1. cubic BAs (F-43m), Sb on B's site, charge +2: r2SCAN off-centre shift of antimony relative to the lattice site 0.01 Å